DFT-LDA gives wurtzite ZnO with Li on 4.17% of the cation sites and compensating vacancies on 2.08% of the O sites (stress-free, one Zn46Li2O47 SQS, homogeneous ferroelectric reversal along the path through the layered-hexagonal nonpolar reference) (remark: not checked against measurements) a ΔE_sw (switching barrier) of 102.2 meV per formula unit, an energy of the polarization-reversed state with respect to the starting state, for a fixed dopant arrangement of 0.4 meV per formula unit and a P_s = ΔP/2 along the c axis of 85.2 μC/cm².
HSE06 on r2SCAN+rVV10 geometries gives polar orthorhombic Hf0.5Zr0.5O2 (space group Pca2_1) with 6.25% of the cations replaced by Sc and 3.12% of the anions replaced by Cl (unstressed, one Hf15Zr15Sc2O62Cl2 SQS, uniform polarization inversion, polar → tetragonal → reversed polar) (remark: not checked against measurements; the tetragonal structure is distorted) a ΔE_sw (switching barrier) of 71.9 meV per formula unit.
DFT (PBEsol) gives polar o-HfO2 (Pca21) with 12.5% La on the cation sublattice, 3.12% compensating vacancies on the O sublattice and sequential dopant filling of neighboring cation planes normal to the a axis (mechanically free Hf28La4O62 cell, single-domain switching by way of Pbcm, oxygen traversing the cation layers) (remark: not checked against measurements; includes an atom's hop to another site) a ΔE_sw (switching barrier) of 171.9 meV per formula unit, an energy of the polarization-reversed state with respect to the starting state, for a fixed dopant arrangement of 0.0 meV per formula unit and a P_s = ΔP/2 along the c axis of 62.1 μC/cm².
HSE06 on r2SCAN+rVV10 geometries gives polar orthorhombic (space group No. 29) ZrO2 with Mg on 3.12% of cation sites, compensating V_O on 1.56% and uncompensated V_O on 1.56% of O sites (unstressed, one Zr31MgO62 SQS, uniform polarization inversion, polar → tetragonal → reversed polar) (remark: not checked against measurements) a ΔE_sw (switching barrier) of 37.0 meV per formula unit.
r2SCAN meta-GGA predicts that polar orthorhombic (Pca21) HfO2 with Ca on 3.12% of the cation sites and W on 3.12% of the cation sites (stress-free, one quasi-random Hf30CaWO64 cell, lowest unconstrained path found for polarization reversal in 32 formula units) (remark: not checked against measurements; its saddle is one of uniform reversal) has a ΔE_sw (switching barrier) of 55.4 meV per formula unit.
r2SCAN+rVV10 predicts that polar orthorhombic (Pca21) HfO2 with N on 1.56% of the anion sites and F on 1.56% of the anion sites (stress-free, Hf32O62NF cell, uniform polarization reversal with the polar and spacer layers swapping roles) (remark: not checked against measurements; another path to the same state is lower) has a ΔE_sw (switching barrier) of 102.9 meV per formula unit.
DFT (PBEsol) gives wurtzite Al0.67Sc0.33N with Y on 16.7% of the cation sites ((0001) film at -3% biaxial strain, one quasi-random Al24Sc16Y8N48 cell, uniform polarization reversal through the layered hexagonal structure) (remark: not checked against measurements) a ΔE_sw (switching barrier) of 270.3 meV per formula unit and an energy of the polarization-reversed state with respect to the starting state, for a fixed dopant arrangement of -0.5 meV per formula unit.
r2SCAN+rVV10 predicts that polar orthorhombic HfO2 (space group Pca2_1) with 6.25% of the cations replaced by La and 3.12% of the anions replaced by H (zero stress, single Hf30La2O62H2 SQS, lowest-energy unconstrained switching path found, 32 f.u. reversed) (remark: not checked against measurements) has a ΔE_sw (switching barrier) of 40.1 meV per formula unit.
HSE06 on r2SCAN+rVV10 geometries predicts that polar orthorhombic (Pca21) ZrO2 with Ca on 6.25% of the cation sites and compensating vacancies on 3.12% of the O sites ((111) film under 0% biaxial strain, one quasirandom Zr30Ca2O62 supercell, lowest of the unconstrained polarization-reversal paths found, 32 f.u. reversed) (remark: not checked against measurements; the polar phase is strongly distorted) has a ΔE_sw (switching barrier) of 57.1 meV per formula unit.